DFT results

Within r²SCAN on r²SCAN+rVV10 geometries, an O atom (bonded to H and C, and to Al of the surface) of intact adsorbed MeOH on amorphous Al2O3 surface at a coverage of 7.2 F atoms per nm² (adsorption density 0.90 nm⁻²) (remark: one small patch, and a learned potential made the glass; the surface is metastable, as it has a lower form) is found to have an atoms-in-molecules (AIM) charge on O in the ground state of -1.26 e, a Bader charge on core-ionised O, counting the hole's positive charge of -0.91 e and an adsorbate's uptake of Bader electrons in response to core ionisation (overstates the charge transfer) of 0.10.
A surface O atom (bonded to H and Si; 0.8 Å below the adsorbate-free surface's top heavy atom) beside reacted acetylacetone (enol) (split into C5H7O2 (on Si) and H (on O)) on dried amorphous SiO2, with strained, exposed Si and 1.4 free OH per nm² (coverage 0.69 per nm²) was studied in r²SCAN on r²SCAN+rVV10 geometries (remark: one small patch, and a learned potential made the glass; the surface is metastable, as it has a lower form; other products may be lower), where its atoms-in-molecules (AIM) charge on O in the ground state equals -1.46 e and its Bader charge on core-ionised O, counting the hole's positive charge equals -0.99 e.
Within r²SCAN on r²SCAN+rVV10 geometries, a surface O atom (bonded to Hf, and to Hf of the adsorbate; accepting an H bond from O; 0.1 Å above the adsorbate-free surface's top heavy atom) beside reacted Hf(NMe2)4 (split into C6H18HfN3 (on Hf and O) and C2H7N (with H from the slab, with no bond to the surface)) on hydroxylated monoclinic HfO2(-111), with 2.3 terminal OH and 2.3 bridging OH per nm² (coverage 0.76 per nm²) (remark: other products may be lower) is found to have an atoms-in-molecules (AIM) charge on O in the ground state of -1.25 e and a Bader charge on core-ionised O, counting the hole's positive charge of -0.76 e.
Within r²SCAN, a pair made of a native O interstitial and a native O interstitial in Ga1 In1 O4 Zn1 (P2/m, No. 10) (Ga and Zn ordered in rows, charge -2, on the O site with 2 Ga at 1.89 to 1.90 Å and 2 Zn at 1.99 to 2.34 Å, atom: O with 1 O at 1.50 Å, 1 Ga at 1.91 Å and 2 Zn at 2.08 to 2.23 Å, part of the defect) is found to have a QTAIM atomic charge of O in the ground state of -0.73 e.